Simulation summary

amorphous In-Ga oxide (In:Ga = 1:2), O atom (bonded to 1 In and 2 Ga; to 2 In and 2 Ga without the defect; 3.27 Å from the defect) at an O vacancy holding one H (charge -1; as H on metal; the missing O was bonded to 1 In and 2 Ga; nearest metals Ga at 1.8 Å, In at 2.1 Å, Ga at 2.4 Å, In at 3.0 Å and Ga at 3.6 Å) / DFT-r2SCAN (remark: such values missed their lab check; a learned potential made the glass; it may ionize in a larger cell; metals trap two of the electrons, and in HSE06 such forms are almost never as stable as charge +1) / quadrupole coupling C_Q of ¹⁷O: -3.46 MHz / field-gradient asymmetry η: 0.13
amorphous In-Ga-Zn oxide (In:Ga:Zn = 5:1:3), O atom (bonded to 1 In and 2 Ga; 3.24 Å from the defect) at an O vacancy (charge 0; the missing O was bonded to 2 In, 1 Ga and 1 Zn; nearest metals In at 1.7 Å, In at 1.9 Å, Zn at 2.6 Å, Ga at 3.2 Å and Ga at 3.3 Å) / DFT-r2SCAN (remark: such values missed their lab check; a learned potential made the glass) / quadrupole coupling C_Q of ¹⁷O: 4.97 MHz / field-gradient asymmetry η: 0.78